Computed values

PET-OMat-S (machine-learned potential) predicts that PbSnHg<sub>2</sub>Se<sub>4</sub> (R3m, no. 160) has a V/N of 26.6 Å3/atom.